First-principles data

According to r2SCAN on HSE06 geometries, a Zr-on-Hf substitution adjacent to a Zr-on-Hf substitution in m-hafnium(IV) oxide (charge -1, spin 1/2, about C1 symmetry, nucleus: Hf with 7 O at 2.05 to 2.24 Å, 3.43 Å from the atom with the most spin) (remark: hardly checked against measurements for such a metal; the isotropic part lacks core polarization) has an isotropic component of the ¹⁷⁷Hf hyperfine tensor of 12.8 MHz and an axial part (A∥ − A$_{iso}$)/2 of the ¹⁷⁷Hf hyperfine tensor of -0.74 MHz.